Simulation summary

According to PBEsol at r2SCAN's lattice, the H interstitial complexed with the O self-interstitial (H_i–O_i) in ferroelectric orthorhombic HfO2 (charge -3, C1 symmetry, local vibrational mode: the 2nd highest of 4) has a harmonic wavenumber (96-site cell, one k-point) of 1234 cm-1.
According to r2SCAN, an O atom (bonded to 2 In and 1 Ga; 3.98 Å from the defect) at interstitial H (charge -1; as a hydroxyl; nearest metals Ga at 2.6 Å, Ga at 2.7 Å, In at 2.7 Å, In at 2.8 Å and In at 3.2 Å) in amorphous multicomponent oxide with In, Ga and Zn cations in a mole ratio of 3:1:1 (remark: not checked against measurements; a learned potential made the glass; metals trap two of the electrons, and in HSE06 such forms are almost never as stable as charge +1; without the cell's charged background, about 0.2 eV higher per unit of positive charge; with the core hole its sign may differ) has an initial-state O 1s binding-energy shift (relative to its element's mean in the defect-free film) of 0.01 eV and an initial-state O 1s binding-energy shift (relative to the same atom without the defect) of -0.05 eV.
According to CCSD(T)//ωB97X-D3(BJ), the gas-phase reaction of RhH(CO)3 with H2S giving the oxidative-addition product RhH2(SH)(CO)3 (remark: the same calculation in ωB97M-V missed its lab check on activation energies; its basis overbinds saddles with such heavy atoms, so the barrier is probably too low) has an activation enthalpy at 298 K (from separated reactants, singlet path) of 27.9 kJ/mol.
According to r2SCAN+rVV10, a C atom (bonded to 2 H, O and C; C-O 1.47 Å, C-C 1.51 Å; one of 2 alike) of intact adsorbed Si(OEt)4 on Mo(110) with one threefold-site O atom per two top-layer Mo atoms (2×1 periodicity) (adsorbed at a surface density of 0.89 × 10¹⁴ per cm²) (remark: at best metastable, as a reacted form is lower) has a shortest bond length C-H of 1.09 Å, a longest bond length C-H of 1.10 Å and a height above the adsorbate-free surface's top heavy atom of 2.0 Å.
At the r2SCAN ΔSCF on r2SCAN+rVV10 geometries level, a Hf atom (bonded to 4 Br, and to 3 Co of the surface) of intact adsorbed HfBr4 on adsorbate-free Co (0001) facet (adsorbed at a surface density of 1.19 × 10¹⁴ per cm²) (remark: not checked against measurements; about the mean of a spin-split line; less sure for a transition metal in a compound) shows a core-level Hf 4f7/2 binding-energy shift (relative to Hf bonded to 4 Br in gaseous HfBr4, after adding the adsorbate-free surface's work function) of -3.23 eV, an initial-state part of the Hf 4f7/2 shift (relative to Hf bonded to 4 Br in gaseous HfBr4, after adding the adsorbate-free surface's work function) of -0.48 eV and a final-state (screening) part of the Hf 4f7/2 shift (relative to Hf bonded to 4 Br in gaseous HfBr4, after adding the adsorbate-free surface's work function) of -2.75 eV.
At the RPBE//r2SCAN+rVV10 level, the reaction In(CH3)2* + H* → InCH3* + CH4(g) (elimination from an adsorbed fragment; the group's CH3 leaves with the other site's H) at two bonded surface atoms (Al-H and N-In(CH3)2) on otherwise clean AlN(10-10) (1.23 nm² cell) (remark: not checked against measurements; a higher saddle may lie on the way; other bonds change too; the forward barrier counts from a state in which a bond has already changed; the saddle covers only a later part of the step; the saddle covers only part of the step; the surface rearranged as it relaxed) shows a reverse barrier (from the adsorbed products) of 1.98 eV.
According to PBEsol, S on Ge's site in diamond-cubic Ge (Fd-3m) (at the measured lattice, charge +1, Td symmetry, atom: the defect's S, with 4 Ge as neighbours) (remark: the cell may be too small) has a single-atom (Einstein) wavenumber (stiffest axis, with all other atoms held, 64-site cell, one k-point) of 198 cm-1.
According to r2SCAN, Pd on Ga's site in zinc-blende GaP (F-43m) (in its lowest form at each charge) (remark: the spin is unsure; not checked against measurements) has a transition level above valence band (0/-1) of 0.67 eV, a pressure coefficient of the transition level's height above the valence band (0/-1) of -4 meV/GPa and a pressure coefficient of the transition level's depth below the conduction band (0/-1) of -15 meV/GPa.
At the HSE06 level, a substitutional Pd impurity at the Mg site (Pd_Mg) in MgO (Fm-3m, No. 225) (μ_tot(q = -1) = 1 μB, μ_tot(q = -2) = 0 μB) (remark: such values missed their lab check) shows an emission width at 0 K (hole capture at charge -2) of 0.61 eV.
At the LDA level, Pca2₁ ZrO2 with 6.25% La on cation sites, compensated by vacancies on 1.56% of O sites (epitaxially strained to the (111) plane of the polar phase at +2% biaxial strain, in its own lowest-energy orientation, single Zr30La2O63 SQS) (remark: not checked against measurements) shows a shortest edge of the pseudocubic cell of 5.082 Å, a middle edge of the pseudocubic cell of 5.108 Å and a longest edge of the pseudocubic cell of 5.276 Å.
At the binary-encounter-Bethe (BEB) theory on G0W0 levels//ωB97X-D3(BJ) level, gaseous ScMe (name: methylscandium) (remark: not checked against measurements; spin-contaminated) shows a peak total electron-impact ionization cross section of 9.13 Å² and an electron energy at the peak of the ionization cross section of 57 eV.
According to HISS, a substitutional Bi impurity at the La site (Bi_La) in hexagonal La2O3 (μ_tot(q = +1) = 1 μB, μ_tot(q = 0) = 0 μB) (remark: one charge is never the lowest (negative U); such values missed their lab check) has an emission width at 0 K (electron capture at charge +1) of 0.52 eV.
At the ωB97M-V//ωB97X-D3(BJ) level, the gas-phase dissociation AsCl2(hmds)⁺ → AsCl(hmds) + Cl⁺ (hmds: bis(trimethylsilyl)amido) (remark: not checked against measurements) shows a dissociation energy at 0 K of 7.62 eV.
According to HSE06, a substitutional Ga impurity at the Si site complexed with a substitutional Mg impurity at the Si site (Ga_Si–Mg_Si) in 4H-SiC (P63mc, No. 186) (lowest formation energy configuration for each q) (remark: the spin is unsure; not checked against measurements) has a relaxation volume (charge -1, Fermi level at the valence band top) of 12.0 Å³, a relaxation volume (charge -1, Fermi level at the conduction band bottom) of 11.6 Å³, a slope of the formation energy with tensile biaxial strain in the (001) plane (charge -1, Fermi level at the valence band top) of -284 meV/%, a slope of the formation energy with tensile strain under uniaxial stress along [100] (charge -1, Fermi level at the valence band top, minimum over orientations) of -123 meV/% and a slope of the formation energy with tensile strain under uniaxial stress along [100] (charge -1, Fermi level at the valence band top, maximum over orientations) of -103 meV/%.
At the optB88-vdW//rev-vdW-DF2 level, the reaction Rh(C2H4)(Cp)* → Rh(Cp)* + C2H4* on Rh(100) (remark: this method puts whole depositions too far uphill; a bond is so stretched that an adsorbate may be little more than its pieces; a pose with a barely broken bond is lower) shows a reaction energy (each species adsorbed separately) of 0.10 eV.
At the rev-vdW-DF2 level, Br transfer to the surface (MoO2Br2* → MoO2Br* + Br*) on the Si-terminated (112) slab of tetragonal MoSi2 with a preadsorbed Cl layer of 8.1 atoms nm⁻² (cell cross-section 1.24 nm^2) (remark: this method missed its lab check on clean surfaces' barriers; the surface itself rearranges; an adsorbed state may be short-lived; the layer has a lower arrangement that the search missed; the barrier may be far too high, as the path may not begin at the reactant's lowest pose; the saddle has no imaginary mode on a rigid slab; the layer rearranges into a higher form than its reference, and a lower one may exist; may include a further rebuilding of the surface) shows an activation barrier from the adsorbed reactant of 1.55 eV.